Computed values

(0 1 1)-oriented NbTe2Se2 surface in #15 by r²SCAN+rVV10 => surface energy 0.19 J/m^2
(0 2 1)-oriented Cu2SiSe3 surface in #9 by r²SCAN+rVV10 (remark: may be polar) => surface energy 0.58 J/m^2
(10-10)-oriented niobium germanium carbide MAX phase surface by DFT (r2SCAN) => surface energy 1.91 J/m^2
(0 0 1)-oriented LiSbP2O8 surface in #12, another cut by DFT (r2SCAN) (remark: may be polar) => surface energy 1.01 J/m^2